Si in place of Ga at the interface of Au(001) on β-Ga2O3(100) (2.83×10¹⁴ per cm²) was studied in DFT (r2SCAN) (remark: the Fermi level reaches a band edge; a lone dopant may differ; an idealized interface; this method failed its lab check on Si and Ge), where its electron barrier equals -0.08 eV and its hole barrier equals 3.11 eV.

Fe (110)/BaO-terminated cubic perovskite-structured BaSnO3 (001) was studied in r2SCAN+rVV10 with HSE06 band edges, where its electron barrier equals -0.75 eV.

Within r2SCAN+rVV10 with HSE06 band edges, hexagonal Dy (10-11) on an orthorhombic Sr2Sn (101) substrate (remark: this method failed a lab check: a barrier's change between two metals on one substrate; 4f levels left out) is found to have an electron barrier of 0.03 eV and a hole barrier of 0.50 eV.

a TaNi2/ZnO (0001) Schottky junction was studied in r2SCAN with HSE06 band edges (remark: this method failed its lab check), where its electron barrier equals -0.71 eV and its hole barrier equals 3.21 eV.

Within r2SCAN+rVV10 with HSE06 band edges, P63/mmc Ru(10-10) on Pca21 ZrO2(100) (remark: this method failed a lab check: a barrier's change between two metals on one substrate) is found to have an electron barrier of 1.68 eV and a hole barrier of 3.82 eV.

monolayer GeSe on Mo(111) was studied in r2SCAN+rVV10 with HSE06 band edges (remark: the sheet didn't stay whole; this method failed a lab check: a barrier's change between two contacts, against spectra), where its electron barrier equals 1.153 eV and its hole barrier equals 0.717 eV.

Within r2SCAN with HSE06 band edges, a PtGe2/H-terminated diamond (100) Schottky junction (remark: this method failed its lab check) is found to have an electron barrier of 4.95 eV and a hole barrier of 0.35 eV.

Within r2SCAN+rVV10 with HSE06 band edges, TiAl (101)/Al-terminated γ-LiAlO2-structured LiAlO2 (101) is found to have an electron barrier of 2.62 eV.

a Re/AlP (001) Schottky junction was studied in r2SCAN with HSE06 band edges (remark: this method failed a lab check: a barrier's change between two contacts on one III–V crystal; this method failed a lab check: a barrier's change between two nitrides or other such compounds on Si or Ge), where its electron barrier equals 0.59 eV and its hole barrier equals 1.66 eV.

Within r2SCAN with HSE06 band edges, a ZrGe/InGaAs2 (110) Schottky junction (remark: this method failed its lab check) is found to have an electron barrier of -0.10 eV and a hole barrier of 0.62 eV.

Within r2SCAN+rVV10 with HSE06 band edges, Pnma IrSi(010) on I-42d ZnSiAs2(101) (remark: this method failed a lab check: a barrier's change between two metals on one substrate) is found to have an electron barrier of 1.17 eV and a hole barrier of 0.53 eV.

Experiment gives Fe on GaN a Schottky barrier for electrons of 0.85 eV (n-type, chemically cleaned, air-exposed, I-V). Fe(110) on GaN(10−10) (wurtzite structure) was studied in r2SCAN+rVV10 with HSE06 band edges, where its electron barrier equals 1.12 eV.

Ti2Ga on AlGaN2(000-1) was studied in r2SCAN with HSE06 band edges (remark: this method failed its lab check), where its electron barrier equals 0.86 eV and its hole barrier equals 3.33 eV.

Sn(100) on Sr-ended SrSnO3(010) (orthorhombic perovskite structure) was studied in r2SCAN+rVV10 with HSE06 band edges, where its electron barrier equals 0.25 eV.

a Ti3Pt5/4H-SiC (000-1) Schottky junction was studied in r2SCAN with HSE06 band edges (remark: this method failed its lab check), where its electron barrier equals 1.56 eV and its hole barrier equals 1.58 eV.

cubic ScSb (100) on a cubic AlP (110) substrate was studied in r2SCAN+rVV10 with HSE06 band edges (remark: this method failed a lab check: a barrier's change between two metals on one substrate), where its electron barrier equals 0.61 eV and its hole barrier equals 1.65 eV.

TaSi2 on ZnS(110) was studied in r2SCAN with HSE06 band edges (remark: this method failed a lab check: a barrier's change between two contacts on one III–V crystal; this method failed a lab check: a barrier's change between two nitrides or other such compounds on Si or Ge), where its electron barrier equals 1.36 eV and its hole barrier equals 2.00 eV.

a Dy/4H-SiC (000-1) Schottky junction was studied in r2SCAN with HSE06 band edges (remark: this method failed its lab check; 4f levels left out), where its electron barrier equals 2.19 eV and its hole barrier equals 0.94 eV.

P63/m Ti3Se4(10-10) on P63mc AlN(11-20) was studied in r2SCAN+rVV10 with HSE06 band edges (remark: this method failed a lab check: a barrier's change between two metals on one substrate), where its electron barrier equals 2.53 eV and its hole barrier equals 3.11 eV.

Within r2SCAN+rVV10 with HSE06 band edges, orthorhombic WTe2 (001) on a tetragonal PbF4 (001) substrate (remark: this method failed a lab check: a barrier's change between two metals on one substrate) is found to have an electron barrier of -0.01 eV and a hole barrier of 3.77 eV.

a Ni3Si/6H-SiC (000-1) Schottky junction was studied in r2SCAN with HSE06 band edges (remark: this method failed its lab check), where its electron barrier equals 0.92 eV and its hole barrier equals 1.99 eV.

a PtGe2/AlGaN2 (0001) Schottky junction was studied in r2SCAN with HSE06 band edges (remark: this method failed its lab check), where its electron barrier equals 1.89 eV and its hole barrier equals 2.29 eV.

Within r2SCAN with HSE06 band edges, a TiIr/3C-SiC (100) Schottky junction (remark: this method failed its lab check) is found to have an electron barrier of 0.43 eV and a hole barrier of 1.79 eV.

CuAu (101)/fluorite-structured CaF2 (110) was studied in r2SCAN+rVV10 with HSE06 band edges, where its electron barrier equals 4.61 eV.